Calculated properties

r²SCAN run on double perovskite MgLa₂IrO₆ (010) surface, 5.6 Å thick layer finished: largest spin moment on one atom = 0.505 μB